{"compound": "a 2-atom Ir cluster on bare InP(110)", "system": "lowest form found, including any reaction with the surface", "method": "HSE06+D3(BJ)//r²SCAN+rVV10", "remark": "the same calculation in r2SCAN+rVV10 missed its lab check; an atom lies within the surface; it reacts with the surface, and a lower structure may well be missing", "cluster binding energy per atom vs. separated adatoms on the surface (positive = bound) [eV]": 0.54}
{"compound": "4H-SiC", "system": "complex of C-site B and Si-site Mg, on the hexagonal site of Si and the quasi-cubic site of C, magnetic moment 2 μB at charge +1 and 1 μB at charge 0, metastable configuration at charge +1", "method": "DD-r²SCAN", "remark": "one charge is never the lowest (negative U); such values missed their lab check", "vertical emission energy for radiative electron capture at charge state +1 [eV]": 2.76, "vertical defect-to-conduction-band transition energy, initial charge 0 [eV]": 3.39, "vertical luminescence energy for valence-band hole capture, initial defect charge 0 [eV]": 0.11, "vertical valence-band-to-defect transition energy, initial charge +1 [eV]": 0.74}
{"compound": "Pt(111), with a quarter layer of O in fcc hollows (2×2)", "system": "C atom (in C8H10O2Ru; bonded to O and Ru, and to Pt of the surface; one of 2 alike) of the adsorbed product of the step Ru(dmbd)(CO)3 → Ru(dmbd)(CO)2* + CO* (dmbd = 2,3-dimethylbutadiene), coverage 0.94 per nm²", "method": "PBEsol ΔSCF on r²SCAN+rVV10 geometries", "remark": "not checked against measurements; the program warned about the relaxation's electronic state; the product may have lower forms", "C 1s core-level shift (CLS), vacuum-referenced by adding the adsorbate-free surface's work function, from the C with bonded neighbors O and Ru in gaseous Ru(dmbd)(CO)3 [eV]": -1.43}
{"compound": "Si–O bond cleavage by aqueous F⁻ in the low-k organosilicate cluster model Si(OSiH3)(CH3)2-OSiH3", "system": "3 additional explicit H₂O, etchant at 1 mol L⁻¹, associative reaction path", "method": "r²SCAN-D4/SMD//B3LYP-D4", "remark": "this method missed its lab check", "free energy of activation ΔG_act (25 °C, max. rise from reactants or any prior minimum) [kJ/mol]": 78.7, "log10 of the reaction rate per bond in 1/s from the Eyring equation at 25 °C with 1 M etchant": -1.0}